compound & system & theory & remark & ¹⁷O NMR quadrupolar coupling parameter C_Q [MHz] & quadrupole asymmetry parameter η \\
\hline
amorphous InGaZnO4 of low density (5.24 g/cm³) & O atom (bonded to 2 In and 1 Zn at 1.91 to 2.09 Å), defect-free, quenched sample 5 & DFT (r2SCAN) & such values missed their lab check; a learned potential made the glass & 3.20 & 0.65 \\